## LaCuAl3 (Fmm2, #42)
MS-PBEl results
density of states within about 0.4 eV of the Fermi energy: 0.293 states/eV per atom

## LaHf2Cd3In6 (C2/m), on the lattice of LaHf2Zn3In6
r²SCAN results
density of states within about 0.4 eV of the Fermi energy: 0.317 states/eV per atom

## Re4CoNiSn6 (Immm, #71)
vdW-DF-C09 results
density of states within about 0.4 eV of the Fermi energy: 0.705 states/eV per atom

## Ag10InSn (C2/m, #12), (001) in-plane biaxial strain of -3%
r²SCAN+SOC results
remark: doubtful
density of states within about 0.4 eV of the Fermi energy: 0.297 states/eV per atom